Calculated properties

r²SCAN on HSE06 geometries gives Zn on Ga's site next to Zn on Ga's site in InGaZnO4 [P2/m] (Ga and Zn ordered in rows, charge -1, spin 1/2, about Cs symmetry) a net spin on all the Ga atoms of 0.00 electrons, a net spin on all the In atoms of 0.00 electrons, a net spin on all the O atoms of 0.94 electrons and a net spin on all the Zn atoms of 0.06 electrons.

PBEsol on HSE06 geometries predicts that N on O's site next to a vacancy of Ga in β-Ga2O3 [C2/m] (charge +3, spin 1/2, on the Ga site with 4 O at a mean 1.84 Å and the O site with 3 Ga at a mean 1.91 Å, about Cs symmetry) has a net spin on all the Ga atoms of 0.04 electrons, a net spin on all the N atoms of 0.42 electrons and a net spin on all the O atoms of 0.54 electrons.